{"formula": "monoclinic NaSr2LaSe4 (sodium strontium lanthanum selenide)", "sg": "No. 10", "xc": "DFT-HSE06", "E_f [eV per atom]": -2.08}
{"formula": "cubic In4As3Bi", "sg": "No. 215", "xc": "GAM", "E_f [eV per atom]": -0.03}
{"formula": "TiCrC2", "sg": "R3m", "xc": "DFT-HSE06", "E_f [eV per atom]": -0.19}
{"formula": "trigonal Sn3ZrS3Se5", "sg": "No. 156", "xc": "rSCAN", "remark": "doubtful: it includes the strain energy of another functional's geometry", "E_f [eV per atom]": -0.74}
{"formula": "monoclinic ordered LiBa0.5Ca0.5Sb0.25As0.75", "sg": "No. 8", "xc": "DFT-PBEsol", "remark": "doubtful: it relaxed to a cell whose proportions differ from the given one's by over 8%", "E_f [eV per atom]": -1.02}
{"formula": "triclinic AgCuTe4O10", "sg": "No. 2", "xc": "HSE06+D3(BJ)", "E_f [eV per atom]": -0.80}
{"formula": "rhombohedral CuNO3", "sg": "No. 167", "xc": "MACE-MPA-0+D3(BJ) (machine-learned potential)", "E_f [eV per atom]": -0.40}
{"formula": "tetragonal Be2SrPAs", "sg": "No. 107", "xc": "DFT-r2SCAN", "E_f [eV per atom]": -0.78}
{"formula": "orthorhombic Ta2MoVC4 (tantalum molybdenum vanadium carbide)", "sg": "No. 25", "xc": "DFT-HSE06", "remark": "doubtful: it includes the strain energy of another functional's geometry", "E_f [eV per atom]": -0.17}
{"formula": "monoclinic Na4GaI5 (sodium gallium iodide)", "sg": "No. 12", "xc": "DFT-PBEsol", "E_f [eV per atom]": -1.22}
{"formula": "orthorhombic intermetallic TiCoCuAl", "sg": "No. 25", "xc": "RPA@r2SCAN", "remark": "doubtful: it includes the strain energy of another functional's geometry", "E_f [eV per atom]": -0.15}
{"formula": "hexagonal NbHfS4 (niobium hafnium sulfide)", "sg": "No. 187", "xc": "MS-B86bl", "remark": "doubtful: it includes the strain energy of another functional's geometry", "E_f [eV per atom]": -1.11}